First-principles data

* Ho-substituted m-phase ZrO2 (P21/c) with a Ho cation fraction of 18.8% and a compensating O-vacancy fraction of 4.69%, zero external stress, random alloy modelled by one Zr26Ho6O61 SQS: r2SCAN+rVV10 ⟨Z*⟩ of Ho 3.90 e, ⟨Z*⟩ of Zr 5.20 e, ⟨Z*⟩ of O -2.60 e